formula; system; theory; remark; result
interstitial carbon close to the interface of nitridated SiO2 on the polar faces of 4H-SiC; 0.6 Å into the amorphous SiO2 from interface 2, the C face, (000-1), of 4H-SiC against nitrided SiO2, bonded to 1 C + 3 Si at charge +2, bonded to 1 C + 2 Si at charge -4; DFT-HSE06; "one site in one model; its rebonding leaves an atom further out short of a bond; the defect moves or rebonds away from this site"; "net magnetic moment (spin only) in charge state -3 1 μB; shortest bond length of the C atom, to C, charge state -3 1.431 Å; IAO charge of the C atom, charge state -3 -0.83 e; max. Hirshfeld spin per atom (C, q = -3) 0.30 μB"
In_As in the vicinity of the HfO2/InAs(001) (In-terminated) interface; 5.0 Å into the InAs from interface 2, the lower cation-terminated (001) face of InAs against HfO2, at a site bonded to 4 In; DFT-HSE06; "one site in one model; its depth differs with its charge"; "net magnetic moment (spin only) in charge state +4 0.00 μB; In–As bond length, the shortest bond of the In atom, in charge state +4 2.826 Å; IAO charge of the In atom, charge state +4 0.17 e"
an O vacancy with 2 N in place of 2 O beside it near the interface of orthorhombic Hf0.5Zr0.5O2(100) on amorphous SiO2; 0.3 Å into the orthorhombic Hf0.5Zr0.5O2 from interface 1; DFT-HSE06; "one site in one model; the defect moves or rebonds away from this site"; "net magnetic moment (spin only) in charge state +1 1 μB; max. Hirshfeld spin per atom (N, q = +1) 0.71 μB"
N_O + H near the interface of amorphous Al2O3 on amorphous InGaZnO4; depth in a-Al2O3 = 2.7 Å, relative to interface 1; DFT-HSE06; one site in one model; "net magnetic moment (spin only) in charge state +1 1 μB; max. Hirshfeld spin per atom (N, q = +1) 0.78 μB"
As vacancy near the interface of In0.5Ga0.5P strained in-plane to the GaAs(001) lattice; interface 1, 4.9 Å into GaAs, 4×Ga coordination; DFT-HSE06; one site in one model; "net magnetic moment (spin only) in charge state +2 1 μB; nearest Ga–Ga spacing across the vacancy for q = +2 4.28 Å; max. Hirshfeld spin per atom (Ga, q = +2) 0.29 μB"
H interstitial near the interfaces of a ZrO2/SiO2/Si(001) gate stack; d = 0.4 Å into a-ZrO2 from the first SiO2/ZrO2 interface (interface 2), 1×O in the +1 state, 2×Zr in the -1 state; DFT-HSE06; "one site in one model; the H stays a proton, with its electrons on the stack's own atoms"; "net magnetic moment (spin only) in charge state 0 1 μB; H–O bond length, the shortest bond of the H atom, in charge state 0 0.975 Å; IAO charge of the H atom, charge state 0 0.39 e; max. Hirshfeld spin per atom (Zr, q = 0) 0.37 μB"
one B atom on free-standing monolayer h-BN with a 21.8° tilt boundary of pentagons and heptagons, with B-B bonds; upper-side approach, landing configuration, relaxed defect asymmetric between its two faces; r2SCAN+rVV10; bonds of the sheet break open; total magnetization 1 μB
V_Ga near the interface of SiO2 on polar GaN surfaces; depth 1.2 Å in GaN, interface 2 = N-polar (000-1) GaN meeting SiO2, 4 N nearest neighbours; DFT-HSE06; one site in one model; "net magnetic moment (spin only) in charge state +3 0.00 μB; nearest N–N spacing across the vacancy for q = +3 1.26 Å"
Ti_ad on free-standing 1L 2H-WSe2 at ε_biax = −2%; -; DFT-HSE06; "the same atoms are lower as another defect; such sites, shapes and spins missed their lab check"; "total spin magnetisation (q = +2) 2 μB; d_min(Ti–Se) in charge state +2 2.53 Å; out-of-plane height of Ti above the monolayer's outer atomic plane in the +2 charge state 1.61 Å; Bader net charge on titanium in charge state +2 1.35 e; total spin magnetisation (q = +1) 3 μB; d_min(Ti–Se) in charge state +1 2.62 Å"
As dangling bond backed by one each of As, Ga and In, with an S atom added, near the interface of Al2O3 on As-terminated In0.5Ga0.5As(001); depth 0.9 Å in the In0.5Ga0.5As, upper As-terminated (001) face against Al2O3, interface 1; DFT-HSE06; "one site in one model; the passivant also bonds to other atoms"; "net magnetic moment (spin only) in charge state 0 1 μB; S–As bond length, the shortest bond of the S atom, in charge state 0 2.257 Å; IAO charge of the S atom, charge state 0 -0.22 e; max. Hirshfeld spin per atom (As, q = 0) 0.59 μB"
As substituting for the Si of a Si dangling bond with three N back-bonds near the interface of Si3N4 on the polar faces of GaN; Si3N4/GaN interface #2 (N-polar, (000-1)), 1.0 Å on the amorphous Si3N4 side; DFT-HSE06; one site in one model; "net magnetic moment (spin only) in charge state -2 0.00 μB; As–N bond length, the shortest bond of the As atom, in charge state -2 1.957 Å; IAO charge of the As atom, charge state -2 0.20 e"
S-site Ta in free-standing 2H-WS2 single layer; -; DFT-HSE06; "the spin is unsure; such sites, shapes and spins missed their lab check"; total spin magnetisation (q = -1) 2 μB